First-principles data

## cubic CoIn2O4 (cobalt indate) in Fd-3m
r2SCAN+U results
frequency of the highest phonon mode: 598 cm⁻¹
centroid of the phonon DOS: 322 cm⁻¹
Debye temp. (from avg. phonon frequency): 618 K
maximum phonon gap: 26 cm⁻¹
zero-point energy: 59.9 meV per atom
specific heat at constant volume at 298 K: 0.397 J/g·K